In the lab, Ag2CdGeS4 (Pmn21) shows a density of 4.8334 g/cm³ (orthorhombic, Pmn2_1, X-ray density).
Task: estimate the r2SCAN meta-GGA result for wurtz-stannite Ag2CdGeS4.
Answer: density 4.78 g/cm³, energy above competing phases -10 meV/atom and cohesive energy 3.26 eV/atom

Task: estimate the r2SCAN+rVV10 result for InSbSe2 (R-3m).
Answer: density 6.15 g/cm³, energy above competing phases 162 meV/atom, cohesive energy 3.04 eV/atom and states at Fermi level 0.04 per eV per atom

Task: estimate the r2SCAN+rVV10 result for PbSnTe2 (R-3m, rhombohedral).
Answer: density 7.32 g/cm³, energy above competing phases 5 meV/atom and cohesive energy 3.28 eV/atom

Task: estimate the r2SCAN meta-GGA result for AsGeLaNi2 (P4/nmm, tetragonal).
Answer: density 7.95 g/cm³, energy above competing phases 35 meV/atom, cohesive energy 4.84 eV/atom and states at Fermi level 0.48 per eV per atom

Q: What does r2SCAN meta-GGA give for Cd2Si2AsP3 (C2)?
A: The density is 4.26 g/cm³, the energy above competing phases is 3 meV/atom and the cohesive energy is 3.33 eV/atom.

Q: What does r2SCAN+U give for Al2Mo3O12 (Pbcn, orthorhombic)?
A: The density is 3.42 g/cm³ and the energy above competing phases is -25 meV/atom.

Q: What does r2SCAN meta-GGA give for As4Fe4LaRb (P4/mmm, tetragonal)?
A: The density is 5.95 g/cm³, the energy above competing phases is 28 meV/atom, the cohesive energy is 4.04 eV/atom and the states at Fermi level is 0.29 per eV per atom.

Q: What does r2SCAN+rVV10 give for BaBi2Pb2 (R-3m, rhombohedral)?
A: The density is 8.52 g/cm³, the energy above competing phases is -1 meV/atom, the cohesive energy is 3.20 eV/atom and the states at Fermi level is 0.04 per eV per atom.